{"compound": "Ga2Mg2O2Se3", "space_group": "P-3m1, No. 164", "method": "r²SCAN+D3(BJ)", "mass density [g/cm³]": 4.607, "average nearest-neighbor distance ⟨dNN⟩ [angstrom]": 2.136, "cell parameter a [angstrom]": 3.629, "length of lattice vector c [angstrom]": 14.44, "mean first-shell distance ⟨R⟩ for the O site [angstrom]": 1.791}
{"compound": "NbLiS2", "space_group": "P-6m2, No. 187", "method": "HSE06", "mass density [g/cm³]": 4.255, "average nearest-neighbor distance ⟨dNN⟩ [angstrom]": 2.513, "cell parameter a [angstrom]": 3.331, "length of lattice vector c [angstrom]": 6.657, "mean Li-site bond distance (CN = 14) [angstrom]": 3.021}
{"compound": "TiSb2O6F2", "space_group": "P-3m1, No. 164", "method": "r²SCAN+D3(BJ)", "mass density [g/cm³]": 4.730, "cell parameter a [angstrom]": 5.894}
{"compound": "Lu2PBi", "space_group": "P4/nmm", "method": "r2SCAN", "mass density [g/cm³]": 8.582, "average nearest-neighbor distance ⟨dNN⟩ [angstrom]": 2.724, "cell parameter a [angstrom]": 4.829, "length of lattice vector c [angstrom]": 9.789, "mean P-site bond distance (CN = 5) [angstrom]": 2.618}